Simulation summary

crystal; space group; system; method; calculated VBM–CBM gap [eV]
Bi12HfO20; I23; +1.2% (001) biaxial strain; HSE06; 3.4
BaFeS2O8; P-3m1; -; PBEsol; 0.0
HfNi6Ge6; P6/mmm; -; r2SCAN; 0.0
Sc2YAlN4; P4mm; -; r2SCAN50; 3.7